r2SCAN+rVV10 run on nickel zirconium tin selenide NiZrSnSe3 in Cmcm finished: number of 3d electrons per nickel atom in filled states = 8.9, occupied Ni 3d band center relative to the Fermi level = -1.95 eV, number of 4d electrons per zirconium atom in filled states = 2.9, number of 5s electrons per tin atom in filled states = 1.9, occupied Sn 5s band center relative to the Fermi level = -6.60 eV, number of 5p electrons per tin atom in filled states = 1.9
r2SCAN meta-GGA run on BaAg(SO4)2 in C2/m finished: avg. Bader charge (Ag) = 1.19 e, avg. Bader charge (Ba) = 1.74 e, avg. Bader charge (S) = 4.05 e, avg. Bader charge (O) = -1.38 e
r2SCAN+rVV10 run on BiSnS2Cl in C2/m finished: electron effective mass along the b axis = 0.21 m_0, electron effective mass at 12° from [10−1] = 0.47 m_0, electron effective mass at 4° from [101] = 0.65 m_0
r2SCAN+U run on bismuth copper nickel oxide BiCu3Ni4O12 in Im-3 finished: d(log moment)/d(log volume) = 1.64, bulk modulus under hydrostatic loading = 201 GPa
r2SCAN meta-GGA run on lanthanum iridium platinum antimonide La2IrPt3Sb4 in P-4m2 finished: N(EF) including spin-orbit coupling = 0.40 per eV per atom
r2SCAN+rVV10 shifted to the HSE06 gap run on indium aluminum chromium telluride In2AlCrTe6 in C2/c finished: calculated absorption onset relative to the band gap = 0.23 eV, direct absorption edge (α = 10 μm⁻¹) = 1.39 eV, direct contribution to the absorption coefficient at 589 nm = 26 per μm, η_max of an ideal 0.5 μm thick solar cell (direct transitions only) = 17.3 %
r2SCAN meta-GGA run on kyanite-type Al2GeO5 in P-1 finished: C44 = 110 GPa, C55 = 154 GPa, C66 = 80.4 GPa, C14 = 14.9 GPa, C15 = -20.7 GPa, C16 = -8.5 GPa
r2SCAN+SOC run on γ′-Fe3PtN finished: m_orb(Fe) for M ∥ a = 0.061 μB, m_orb(Pt) for M ∥ a = 0.129 μB, m_orb(N) for M ∥ a = 0.003 μB
r2SCAN meta-GGA run on Na3NpV2Se6 in C2/m finished: shortest V–Se bond length = 2.64 Å, shortest Np–Se bond length = 2.82 Å, shortest Na–Se bond length = 2.89 Å
r2SCAN meta-GGA run on Zr2Cu3 in P4/nmm finished: Drude plasma frequency = 3.34 eV, root-mean-square Fermi velocity = 4.57 ×10⁵ m/s, λ × ρ0 = 21.3 ×10⁻¹⁶ Ω m², lowest free-carrier plasma energy = 2.17 eV, plasma frequency along the direction where it is highest = 3.79 eV, resistivity scaling figure of merit ρλ for the best axis = 16.9 ×10⁻¹⁶ Ω m²
r2SCAN meta-GGA run on intermetallic Y2PtAuIn4 in Amm2 finished: abs. cross section per particle volume (small sphere in water, 400–700 nm) = 14 μm²/μm³, abs. cross section per particle volume (small sphere in water, 700–1350 nm) = 3.9 μm²/μm³
r2SCAN meta-GGA run on Na2Sb4O7 in C2/c finished: number of 5s electrons per antimony atom in filled states = 1.5, DOS-weighted average of E − E_VBM over occupied Sb 5s states = -6.11 eV, number of 5p electrons per antimony atom in filled states = 1.6, DOS-weighted average of E − E_VBM over occupied Sb 5p states = -3.17 eV, number of 2p electrons per oxygen atom in filled states = 5.1, DOS-weighted average of E − E_VBM over occupied O 2p states = -2.83 eV
HSE06 hybrid DFT run on K2NaAg3(CN)6 in P-31m finished: calculated smallest direct gap = 3.67 eV, calculated band-gap energy (incl. SOC) = 3.63 eV
r2SCAN meta-GGA run on intermetallic La2Pt4In3 in Cmce finished: colour parameter L* = 76, redness (a*) = 3, b* coordinate in CIELAB colour space = 3, CIE 1976 a,b chroma = 4
r2SCAN meta-GGA run on intermetallic TaCoNi14 in Amm2 finished: avg. Bader charge (Ta) = 1.27 e, avg. Bader charge (Co) = -0.08 e, avg. Bader charge (Ni) = -0.09 e
r2SCAN+U run on Na2V3O5(PO4)2 in Pccn finished: hole effective mass along the b axis = 21 m_0, hole effective mass along a = 27 m_0
r2SCAN meta-GGA run on calcium yttrium palladium silicide CaYPd2Si4 in Amm2 finished: mean Bader basin volume V_Bader of Ca = 13.2 Å³, mean Bader basin volume V_Bader of Y = 15.5 Å³, mean Bader basin volume V_Bader of Pd = 21.5 Å³, mean Bader basin volume V_Bader of Si = 18.5 Å³
r2SCAN+SOC run on AgBS2O8 in P4/ncc finished: valence-band spin-splitting energy = 0.00 meV, VB spin-splitting coefficient α = 0.00 eV Å, SOC-induced conduction-band spin splitting = 0.00 meV, k-linear conduction-band spin-splitting coefficient = 0.00 eV Å
r2SCAN meta-GGA run on yttrium cobalt iridium phosphide Y2CoIr3P4 in P-4m2 finished: C11 = 248 GPa, C12 = 149 GPa, C13 = 136 GPa, C33 = 309 GPa, C44 = 72.6 GPa, C66 = 54.4 GPa
r2SCAN+rVV10 run on Rb2NaBP2 in C2/m finished: shortest B–P bond length = 1.77 Å, shortest Na–P bond length = 2.90 Å, shortest Rb–B bond length = 3.22 Å
r2SCAN shifted to the HSE06 gap run on Li4CrNbTe2O12 in P1 finished: refractive index at 589 nm nearly normal to the bc plane = 2.07, n(589 nm) at 46° from the b axis = 2.08, n at 589 nm along the indicatrix axis 42° from the crystallographic c axis = 2.11
r2SCAN meta-GGA run on intermetallic Ba8NiAgAu2 in P2/m (remark: metallic, and in good metals electrons carry most of the heat) finished: B/G = 2.36, longitudinal elastic wave velocity (vl) = 2.30 km s⁻¹, shear wave velocity = 1.19 km s⁻¹, mean acoustic wave velocity = 1.34 km s⁻¹, θ_Debye = 109 K, κph,min = 0.20 W m-1 K-1
r2SCAN meta-GGA run on MgZnGeO4 in Imma finished: magnesium electric field gradient (Vzz) = 0.98 ×10²¹ V/m², ηQ(Mg) = 0.16, modulus of the magnesium nuclear quadrupole coupling e²Qq/h = 4.73 MHz, highest-frequency Mg NQR line = 1.41 MHz, zinc electric field gradient (Vzz) = 3.23 ×10²¹ V/m², ηQ(Zn) = 0.11
r2SCAN meta-GGA run on half-Heusler HfIrSb in F-43m finished: electron effective mass m* = 0.26 m_0